Calculated properties

Formula & Space group & Theory & Spectral width of the hyperbolic regime [eV] & Mean interband ε″ (800–2500 nm) \\
\hline
rhombohedral Sn$_2$Zn$_2$Mg$_2$Ba & R$\bar{3}$m & DFT (r2SCAN) & 0.00 & 23 \\
hexagonal Sn$_8$Co & P$\bar{6}$2m & DFT (r2SCAN) & 0.00 & 75 \\
tetragonal Cu$_4$PdMg$_5$ & P4/mmm & DFT (r2SCAN) & 0.00 & 26 \\
orthorhombic Mg$_4$La$_3$Sr & Pmmm & DFT (r2SCAN) & 0.00 & 34 \\
monoclinic SnIn$_4$Mg$_3$ & C2/m & DFT (r2SCAN) & 0.00 & 50 \\
orthorhombic Ag$_2$PtSc$_3$ & Cmmm & DFT (r2SCAN) & 0.00 & 19 \\
tetragonal Pd$_3$IrMg$_4$ & P4/mmm & DFT (r2SCAN) & 0.00 & 33 \\
orthorhombic Au$_2$AgSrGe & Imm2 & DFT (r2SCAN) & 0.00 & 21 \\
monoclinic In$_5$Ir$_2$Mg$_4$ & P2/m & DFT (r2SCAN) & 0.00 & 63 \\
Pd3Ga2 & R-3m & DFT (r2SCAN) & 0.00 & 27 \\
Mg3TiPd4 & P4/mmm & DFT (r2SCAN) & 0.00 & 41 \\
Co4Rh5 & I4/mmm & DFT (r2SCAN) & 0.00 & 71 \\
monoclinic Al$_2$AgMg$_2$ & C2/m & DFT (r2SCAN) & 0.00 & 43 \\
Ca7Rh2Au2 & Imm2 & DFT (r2SCAN) & 0.00 & 33 \\
tetragonal Al$_2$Ni$_3$ & P4/mmm & DFT (r2SCAN) & 0.00 & 31 \\
hexagonal Zn$_3$Ru$_2$Ca & P6/mmm & DFT (r2SCAN) & 0.00 & 35 \\
tetragonal Al$_2$Au$_2$Nd & P4/nmm & DFT (r2SCAN) & 0.00 & 29 \\
ZrNb & P4/nmm & DFT (r2SCAN) & 0.00 & 47 \\
monoclinic In$_5$Zr & Cm & DFT (r2SCAN) & 0.00 & 62 \\
hexagonal Bi$_4$SnIn$_6$ & P$\bar{6}$m2 & r2SCAN+rVV10 & 0.00 & 103 \\
orthorhombic Al$_2$PtHf & Cmcm & DFT (r2SCAN) & 0.00 & 25 \\
YScPdAu & Amm2 & DFT (r2SCAN) & 0.00 & 39 \\
orthorhombic PdMgLa & Pmma & DFT (r2SCAN) & 0.00 & 42 \\
tetragonal Au$_4$AgPtPd$_2$ & P4/mmm & DFT (r2SCAN) & 0.00 & 24 \\